Calculated properties

* vacancy-compensated Al-doped Pca2₁ HfO₂ (Al on 12.5% of cation sites, vacancies on 3.12% of O sites) with the dopants filling adjacent cation planes normal to b in turn, Hf₂₈Al₄O₆₂ supercell, cell shape and volume relaxed to zero stress: r2SCAN+rVV10 Bader charge of Al (average) 2.59 e, Bader charge of Hf (average) 2.73 e, Bader charge of O (average) -1.40 e
* wurtzite Al₀.₇₅Sc₀.₂₅N doped with 16.7% Ga on the cation sites, (0001) film, εxx = εyy = +1%, single SQS cell (Al₂₈Sc₁₂Ga₈N₄₈): r2SCAN+rVV10 Bader charge of Al (average) 2.49 e, Bader charge of Ga (average) 1.64 e, Bader charge of Sc (average) 1.89 e, Bader charge of N (average) -2.20 e
* AlN, layered hexagonal, buckling suppressed by constraint, In dopant on 16.7% of cation sites, +3% biaxial strain relative to the wurtzite phase's (0001) plane, one Al₄₀In₈N₄₈ SQS cell: r2SCAN+rVV10 Bader charge of Al (average) 2.52 e, Bader charge of In (average) 1.65 e, Bader charge of N (average) -2.37 e
* wurtzite Al₀.₇₅Sc₀.₂₅N doped with 8.33% La on the cation sites, (0001) film, εxx = εyy = +1%, single SQS cell (Al₃₂Sc₁₂La₄N₄₈): r2SCAN+rVV10 Bader charge of Al (average) 2.49 e, Bader charge of La (average) 1.80 e, Bader charge of Sc (average) 1.89 e, Bader charge of N (average) -2.28 e
* germanium-doped zinc blende Al₀.₇₅Sc₀.₂₅N, 6.25% of cation sites, with vacancy compensation on 2.08% of cation sites, fully relaxed Al₃₂Sc₁₂Ge₃N₄₈ supercell, one special quasi-random structure: r2SCAN+rVV10 Bader charge of Al (average) 2.48 e, Bader charge of Sc (average) 1.87 e, Bader charge of Ge (average) 2.02 e, Bader charge of N (average) -2.25 e
* rock-salt AlN co-doped with 8.33 at.% Zn and 8.33 at.% Ti (cation basis), fully relaxed Al₄₀Zn₄Ti₄N₄₈ supercell, one special quasi-random structure: r2SCAN+rVV10 Bader charge of Al (average) 2.54 e, Bader charge of Ti (average) 2.11 e, Bader charge of Zn (average) 1.21 e, Bader charge of N (average) -2.39 e
* t-Hf₀.₅Zr₀.₅O₂:Al (P42/nmc) with 6.25% Al on the cation sublattice and 1.56% charge-compensating V_O on the O sublattice, epitaxial constraint: polar phase (111), biaxial strain -3%, orientation of lowest energy for this phase, 1 SQS, Hf₁₅Zr₁₅Al₂O₆₃: r2SCAN+rVV10 (remark: the tetragonal cell is distorted, and is tetragonal only on average) Bader charge of Al (average) 2.59 e, Bader charge of Hf (average) 2.72 e, Bader charge of Zr (average) 2.68 e, Bader charge of O (average) -1.37 e
* wurtzite Al₀.₇₅Sc₀.₂₅N doped with 4.17% Gd on the cation sites, fully relaxed Al₃₄Sc₁₂Gd₂N₄₈ supercell, one special quasi-random structure: r2SCAN+rVV10 Bader charge of Al (average) 2.49 e, Bader charge of Sc (average) 1.88 e, Bader charge of Gd (average) 1.87 e, Bader charge of N (average) -2.31 e
* boron-doped Al₀.₇₅Sc₀.₂₅N, rocksalt phase, doping level 2.08% of cation sites, fully relaxed Al₃₅Sc₁₂BN₄₈ supercell, one special quasi-random structure: r2SCAN+rVV10 Bader charge of Al (average) 2.53 e, Bader charge of Sc (average) 1.89 e, Bader charge of B (average) 2.23 e, Bader charge of N (average) -2.36 e
* germanium-doped wurtzite Al₀.₆₇Sc₀.₃₃N (6.25% of the cation sites) with 2.08% compensating cation vacancies, fully relaxed Al₂₈Sc₁₆Ge₃N₄₈ supercell, one special quasi-random structure: r2SCAN+rVV10 Bader charge of Al (average) 2.49 e, Bader charge of Sc (average) 1.89 e, Bader charge of Ge (average) 2.05 e, Bader charge of N (average) -2.21 e
* wurtzite AlN with Mg on 12.5% of the cation sites and Sn on 12.5% of the cation sites, stress-free, one quasi-random Al36Mg6Sn6N48 cell: r2SCAN+rVV10 Bader charge of Al (average) 2.50 e, Bader charge of Sn (average) 2.02 e, Bader charge of Mg (average) 1.69 e, Bader charge of N (average) -2.34 e
* wurtzite AlN doped with 12.5% Sc on the cation sites, fully relaxed Al₄₂Sc₆N₄₈ supercell, one special quasi-random structure: r2SCAN+rVV10 Bader charge of Al (average) 2.50 e, Bader charge of Sc (average) 1.88 e, Bader charge of N (average) -2.42 e